We ran HSE06 hybrid DFT on interstitial Ni in monoclinic HfO2 in P21/c (net spin 1 μB at charge +1 and 0 μB at charge 0) and found that its mass-weighted displacement ΔQ between the charge states (+1/0) is 10.22 amu^½ Å and its largest displacement of an atom between the charge states (+1/0) is 1.20 Å.

We ran r2SCAN meta-GGA on an O atom (bonded to 4 In; 3.74 Å from the defect) at an O vacancy (charge +2; the missing O was bonded to 2 In and 1 Ga; nearest metals Ga at 1.9 Å, In at 2.5 Å, In at 2.8 Å, In at 3.2 Å and In at 3.6 Å) in amorphous InGaO_x (In/Ga = 2/1) (remark: not checked against measurements; a learned potential made the glass; includes a lasting rearrangement of the glass; without the cell's charged background, about 0.2 eV higher per unit of positive charge; with the core hole its sign may differ) and found that its initial-state O 1s binding-energy shift (relative to its element's mean in the defect-free film) is -0.11 eV and its initial-state O 1s binding-energy shift (relative to the same atom without the defect) is -0.16 eV.

When an In atom (bonded to 5 O; 2.64 Å from the defect) at interstitial H (charge -1; as a hydroxyl; nearest metals Zn at 2.2 Å, In at 2.3 Å, In at 2.4 Å, In at 2.6 Å and Zn at 2.7 Å) in amorphous InZnO_x (In/Zn = 2/1) is calculated with HSE06 on r2SCAN geometries (remark: such values missed their lab check, which had only other elements; a learned potential made the glass; it may ionize in a larger cell; metals trap two of the electrons, and in HSE06 such forms are almost never as stable as charge +1; includes a lasting rearrangement of the glass), the quadrupole coupling C_Q of ¹¹⁵In is 167 MHz.

We ran r2SCAN meta-GGA on an O atom (bonded to 2 In, 1 Ga and 1 Zn; 2.60 Å from the defect) at interstitial H (charge -1; as H on metal; nearest metals Zn at 1.6 Å, Ga at 1.8 Å, In at 2.8 Å, In at 3.1 Å and In at 3.3 Å) in amorphous oxide with a metal composition of In:Ga:Zn = 2:1:2 (remark: such values missed their lab check; a learned potential made the glass; usually not the lowest form at this charge) and found that its quadrupole coupling C_Q of ¹⁷O is -2.80 MHz and its field-gradient asymmetry η is 0.48.

We ran HSE06 hybrid DFT on interstitial H near the interface of SiO2 on the polar faces of Al0.25Ga0.75N (3.6 Å into the amorphous SiO2 from interface 1, the metal face, (0001), of Al0.25Ga0.75N against SiO2, bonded to 1 O at charge +1, bonded to 1 Si at charge -1) (remark: one site in one model; a metastable level; the defect moves or rebonds away from this site; not converged with the cell's size; this method missed its lab check) and found that its transition level above valence band of Al0.25Ga0.75N (0/-1) is 1.42 eV, its transition level below conduction band of Al0.25Ga0.75N (0/-1) is 2.30 eV, its transition level above valence band of amorphous SiO2 (0/-1) is 2.43 eV and its transition level below conduction band of amorphous SiO2 (0/-1) is 5.04 eV.

We ran HSE06 hybrid DFT on a Ga vacancy near the interface of SiO2 on polar GaN (GaN side of interface 2, the N-face (000-1) of GaN facing SiO2, 1.2 Å in, 4 N neighbours) (remark: one site in one model; shallow levels aren't counted; the defect moves or rebonds away from this site; includes a wider rearrangement of the stack) and found that its stable charge with the Fermi level at the VBM of GaN is 3 e and its stable charge with the Fermi level at the CBM of GaN is -3 e.

We ran HSE06 hybrid DFT on a regular Si-Si bond with added F near the interface of SiO2 on Si0.75Ge0.25(001) strained to Si (1.5 Å into the Si0.75Ge0.25 from interface 1) (remark: one site in one model; the passivant doesn't stay bonded at the defect; the defect moves or rebonds away from this site) and found that its net spin moment (charge state +1) is 0.00 μB, its length of the F atom's shortest bond, to Si (charge state +1) is 1.601 Å and its intrinsic atomic orbital (IAO) charge of the F atom (charge state +1) is -0.54 e.

We ran DD-PBE0 on self-trapped holes (a peroxide at charge +2) in amorphous In-Ga-Zn oxide (In:Ga:Zn = 2:1:3) (remark: a learned potential made the glass; not checked against measurements, and a related check on crystals missed) and found that its standard deviation over sites at the top of the valence band of the transition level (+2/0) is 0.18 eV.

We ran r2SCAN meta-GGA on I bound to the Ni vacancy in Ni2Al3 in P-3m1 (I coordination: 4 Ni + 5 Al, one Al shifted from Al site to Ni site, includes vacancy creation, reference states: gaseous I2 for I, pure element for removed Ni) (remark: not checked against measurements) and found that its solution energy (without zero-point energy) is 5.24 eV and its solution energy (with zero-point energy) is 5.26 eV.

When the reaction AlH2(N(CH3)2)* → AlH2* + N(CH3)2* on Al-terminated D023-ZrAl3(110) is calculated with rev-vdW-DF2, the Al-N distance in the transition state (breaking bond) is 2.99 Å, the magnitude of the transition state's imaginary frequency (rigid slab) is 152 cm-1, the net Bader charge on the adsorbate in the transition state is -1.35 e and the zero-point correction to the forward barrier is -0.04 eV.

When the reaction SiF3CH3* → CH3* + SiF3* on Mo/Si-terminated tetragonal MoSi2(110) is calculated with rev-vdW-DF2 (remark: this method missed its lab check; DFT didn't follow the whole path), the activation barrier from the adsorbed reactant is 0.88 eV and the energy of the transition state relative to the gas-phase reactant is 0.48 eV.

We ran r2SCAN+rVV10 on a loss peak (mostly the symmetric C-H stretch of CH3 bonded to Al and Rh) in the infrared difference spectrum (after less before, reacting groups only, field normal to the surface, 20 cm-1 line width) of the step Cl* + AlMe2* → AlMe2Cl (earlier: AlMe2Cl monomer dissociates at its bond to Cl) on clean (111) surface of rhodium (1.0 nm² supercell) (remark: not checked against measurements; the product may have lower forms) and found that its infrared intensity lost (per cell, as that of one line of the same height) is 2.7 km/mol.

We ran DD-r2SCAN + one-dimensional multiphonon theory with HSE06 coupling on Ge on Al's site next to a vacancy of O in alpha-Al2O3 in R-3c (net spin 1 μB at charge +2 and 0 μB at charge +1) (remark: one charge is never the lowest (negative U); depends on where the coupling is taken; such values missed their lab check badly, and real capture can be far faster) and found that its direct multiphonon capture cross-section at 300 K (hole capture at charge +1) is 1.9e-21 cm².

When a substitutional Ir impurity at the Zr site in monoclinic ZrO2 (total spin moment of 1 μB in the 0 charge state and 0 μB in the -1 charge state) is calculated with HSE06 hybrid DFT, the transition level above valence band (0/-1) is 2.60 eV and the transition level below conduction band (0/-1) is 2.69 eV.

We ran HSE06 hybrid DFT on H interstitial in amorphous In-Hf-Zn-O (In:Hf:Zn = 3:1:2) (145-atom supercell, sample 4, EF at the CBM, referenced to ½H2) (remark: a learned potential made the glass; not checked against measurements) and found that its formation energy at the most stable site (charge +1) is -0.78 eV and its formation energy at the most stable site (charge -1, counting only the hydride at -1) is 0.24 eV.

When an O atom (bonded to 1 Ga and 2 Zn; 3.65 Å from the defect) at interstitial H (charge -1; as H on metal; nearest metals Zn at 1.7 Å, Ga at 1.8 Å, Ga at 2.7 Å, Zn at 2.8 Å and Zn at 3.0 Å) in amorphous GaZnO_x (Ga/Zn = 1/2) is calculated with HSE06 on r2SCAN geometries (remark: such values missed their lab check; a learned potential made the glass; usually not the lowest form at this charge; includes a lasting rearrangement of the glass), the quadrupole coupling C_Q of ¹⁷O is 5.25 MHz.